ZnCdAsCl (space group P-6m2) by PBEsol => near-Fermi-level density of states (DOS, window half-width ≈ 0.2 eV) 0.240 states/eV per atom, mean Fermi speed 4.059 10⁵ m/s
SiGe (space group P63/mmc) by AM05 => near-Fermi-level density of states (DOS, window half-width ≈ 0.2 eV) 0.360 states/eV per atom
FeNi2Ge (space group P4/mmm) by LDA (VWN) (remark: not the ground state) => near-Fermi-level density of states (DOS, window half-width ≈ 0.2 eV) 0.857 states/eV per atom, mean Fermi speed 1.801 10⁵ m/s, spin polarization P close to the Fermi level -72.07 %, maximum site-projected spin moment 1.953 μ_B
B2 AuCd (space group Pm-3m), +0.5% biaxial strain in the (110) plane by LDA => near-Fermi-level density of states (DOS, window half-width ≈ 0.2 eV) 0.233 states/eV per atom, mean Fermi speed 15.57 10⁵ m/s, ΔE vs. the undeformed cell 0.421 meV atom⁻¹, direction-averaged in-plane stress σip (positive for tension) 0.873 GPa
InC (space group P63/mmc) by PBEsol => near-Fermi-level density of states (DOS, window half-width ≈ 0.2 eV) 0.478 states/eV per atom, mean Fermi speed 6.338 10⁵ m/s
SnGe (space group R-3m), (0001)-plane biaxial strain: +1% by LDA => near-Fermi-level density of states (DOS, window half-width ≈ 0.2 eV) 0.143 states/eV per atom, ΔE vs. the undeformed cell 1.908 meV atom⁻¹, direction-averaged in-plane stress σip (positive for tension) 1.058 GPa
NbW3Mo2 (space group Amm2), uniaxial [010] strain of +2.25% by PBEsol (remark: doubtful: the k-mesh, or the interpolation on it, may be too coarse) => near-Fermi-level density of states (DOS, window half-width ≈ 0.2 eV) 0.445 states/eV per atom
ZrTaSi2 (space group Pmm2), on the lattice of TiTaSi2 by AM05 => near-Fermi-level density of states (DOS, window half-width ≈ 0.2 eV) 0.489 states/eV per atom, mean Fermi speed 5.843 10⁵ m/s
LuNi4Sn (space group F-43m), (001)-plane biaxial strain: +1% by PW91 => near-Fermi-level density of states (DOS, window half-width ≈ 0.2 eV) 0.889 states/eV per atom
NiFe (space group R-3m) by r2SCAN => near-Fermi-level density of states (DOS, window half-width ≈ 0.2 eV) 0.823 states/eV per atom, mean Fermi speed 3.870 10⁵ m/s, spin polarization P close to the Fermi level -67.80 %, maximum site-projected spin moment 2.819 μ_B; vs experiment: Fe0.5Ni0.5 (alloy, Fm-3m): ordered moment = 2.54 μB (single crystal, for Fe, 300 K, disordered, neutron scattering)
PdNiCuAg (space group Cm) by PBE => near-Fermi-level density of states (DOS, window half-width ≈ 0.2 eV) 0.929 states/eV per atom, mean Fermi speed 2.776 10⁵ m/s, spin polarization P close to the Fermi level -52.83 %, maximum site-projected spin moment 0.398 μ_B
Ti2NbTaSi4 (space group Pmmm), (010)-plane biaxial strain: +1.6% by PBE => near-Fermi-level density of states (DOS, window half-width ≈ 0.2 eV) 0.553 states/eV per atom, ΔE vs. the undeformed cell 7.978 meV atom⁻¹, direction-averaged in-plane stress σip (positive for tension) 5.126 GPa
TiN (space group Fm-3m), fixed ZrN cell by PBEsol => near-Fermi-level density of states (DOS, window half-width ≈ 0.2 eV) 0.574 states/eV per atom, mean Fermi speed 5.568 10⁵ m/s, polycrystalline shear modulus in the Voigt-Reuss-Hill approximation 86.98 GPa, E_Hill 196.5 GPa, second-order elastic constant C11 153.1 GPa, second-order elastic constant C12 56.02 GPa; vs experiment: unstrained TiN (cubic, Fm-3m): shear modulus = 192 GPa, Young's modulus = 370 GPa
ScZrRu3Ni3 (space group P-4m2), at 2.5 GPa by LDA => near-Fermi-level density of states (DOS, window half-width ≈ 0.2 eV) 0.969 states/eV per atom
rock-salt InN by PBE => near-Fermi-level density of states (DOS, window half-width ≈ 0.2 eV) 0.014 states/eV per atom, polycrystalline shear modulus in the Voigt-Reuss-Hill approximation 95.88 GPa, E_Hill 240.1 GPa, second-order elastic constant C11 253.6 GPa, second-order elastic constant C12 115.0 GPa, second-order elastic constant C44 119.2 GPa
L12 PtAu3 (space group Pm-3m) by RPBE (remark: doubtful: the k-mesh, or the interpolation on it, may be too coarse) => near-Fermi-level density of states (DOS, window half-width ≈ 0.2 eV) 0.473 states/eV per atom, mean Fermi speed 6.787 10⁵ m/s
CoCuSi2 (space group Pmc21), (001)-plane biaxial strain: +2% by PBEsol => near-Fermi-level density of states (DOS, window half-width ≈ 0.2 eV) 0.321 states/eV per atom, direction-averaged in-plane stress σip (positive for tension) 3.938 GPa
Sr2ZrOsO6 (space group P4/mmm) by rSCAN => near-Fermi-level density of states (DOS, window half-width ≈ 0.2 eV) 0.156 states/eV per atom, spin polarization P close to the Fermi level -73.83 %, maximum site-projected spin moment 1.478 μ_B
Co4OsN4 (space group P-43m), fixed Mg4OsN4 cell by PBE (remark: doubtful) => near-Fermi-level density of states (DOS, window half-width ≈ 0.2 eV) 0.697 states/eV per atom
ZrAgTeSe (space group R3m), at 8 GPa by BLYP => near-Fermi-level density of states (DOS, window half-width ≈ 0.2 eV) 0.567 states/eV per atom, mean Fermi speed 4.284 10⁵ m/s
ZrNiGe2 (space group Pmn21), (001)-plane biaxial strain: +1% by PBE => near-Fermi-level density of states (DOS, window half-width ≈ 0.2 eV) 0.432 states/eV per atom, ΔE vs. the undeformed cell 1.823 meV atom⁻¹, direction-averaged in-plane stress σip (positive for tension) 1.868 GPa
hcp Ru (space group P63/mmc) by PBE => near-Fermi-level density of states (DOS, window half-width ≈ 0.2 eV) 0.812 states/eV per atom, mean Fermi speed 6.702 10⁵ m/s
ZrSi2C2Sn (space group Imm2) by PBE => near-Fermi-level density of states (DOS, window half-width ≈ 0.2 eV) 0.447 states/eV per atom
bct Sn (space group I4/mmm), (110) biaxial strain, ε∥ = +2.4%, ε⊥ = 0 by r2SCAN => near-Fermi-level density of states (DOS, window half-width ≈ 0.2 eV) 0.515 states/eV per atom, mean Fermi speed 15.58 10⁵ m/s, direction-averaged in-plane stress σip (positive for tension) 2.290 GPa
Ir3Al (space group Pm-3m), fixed Ir3In cell by AM05 => near-Fermi-level density of states (DOS, window half-width ≈ 0.2 eV) 1.136 states/eV per atom, mean Fermi speed 3.109 10⁵ m/s
CuBr2 (space group C2/m) by LDA => near-Fermi-level density of states (DOS, window half-width ≈ 0.2 eV) 0.654 states/eV per atom, mean Fermi speed 3.594 10⁵ m/s
Hg2AsBr (space group P3m1) by PBEsol => near-Fermi-level density of states (DOS, window half-width ≈ 0.2 eV) 0.305 states/eV per atom, mean Fermi speed 6.304 10⁵ m/s
Co3Sn3Si (space group Cm) by r2SCAN => near-Fermi-level density of states (DOS, window half-width ≈ 0.2 eV) 0.533 states/eV per atom
CdSiPSb (space group R3m) by RPBE => near-Fermi-level density of states (DOS, window half-width ≈ 0.2 eV) 0.600 states/eV per atom, mean Fermi speed 3.676 10⁵ m/s
Zr3GeSn2 (space group Cm) by LDA => near-Fermi-level density of states (DOS, window half-width ≈ 0.2 eV) 0.376 states/eV per atom
FeNiB (space group Ima2) by PBEsol => near-Fermi-level density of states (DOS, window half-width ≈ 0.2 eV) 0.792 states/eV per atom, spin polarization P close to the Fermi level -33.92 %, maximum site-projected spin moment 1.814 μ_B
TiCoNiSi6 (space group P3m1), at 2.5 GPa by LDA => near-Fermi-level density of states (DOS, window half-width ≈ 0.2 eV) 0.266 states/eV per atom